DFT results

LAK on r2SCAN geometries predicts that an O atom (bonded to 1 In and 2 Ga; 3.57 Å from the defect) at an O vacancy holding one H (charge -1; as H on metal; the missing O was bonded to 3 In and 1 Ga; nearest metals In at 2.2 Å, In at 2.2 Å, Ga at 2.6 Å, In at 2.9 Å and In at 3.0 Å) in amorphous In-Ga-Zn-O (In:Ga:Zn = 4:1:1) (remark: such values missed their lab check; a learned potential made the glass; metals trap two of the electrons, and in HSE06 such forms are almost never as stable as charge +1; includes a lasting rearrangement of the glass) has a quadrupole coupling C_Q of ¹⁷O of 4.90 MHz.

DD-PBE0 gives N on O's site in amorphous In-Ga-Zn oxide (In:Ga:Zn = 2:3:1) (at an O site originally bonded to Ga at 1.94 Å, Ga at 2.06 Å, In at 2.23 Å, In at 2.37 Å) (remark: a learned potential made the glass; not checked against measurements, and a related check on crystals missed; a single hole may be bound too weakly; one site in one model) a transition level below conduction band (+1/0) of 0.67 eV, a transition level below conduction band (0/-1) of 1.72 eV, a transition level above valence band (+1/0) of 2.85 eV and a transition level above valence band (0/-1) of 1.80 eV.

ωB97X-D3(BJ) gives gaseous Nb(vinyl)F4⁺ (doublet, cation of: tetrafluoro(vinyl)niobium) a zero-point energy of 1.331 eV.

rev-vdW-DF2 gives the reaction Rh(hfac)(CO)2* + O* → Rh(CF3C(O)CC(CF3)O)(CO)2* + OH* on Rh(211) (hfac: hexafluoroacetylacetonate) (remark: this method missed its lab check) an activation barrier from the separately adsorbed reactants of 1.99 eV.